Calculated properties

At the r²SCAN level, a (100) film of TiVAl2 (about 8 Å thick ({110} on the underlying tetragonal axes), with Ga for the outermost Al) shows an electronic DOS in a window of about ±0.2 eV centered on the Fermi energy of 0.682 states/eV per atom.
According to r²SCAN, the (11-20) surface of SrPtAl2 in R-3m (8.6 Å film) (remark: doubtful) has an electronic DOS in a window of about ±0.2 eV centered on the Fermi energy of 0.578 states/eV per atom.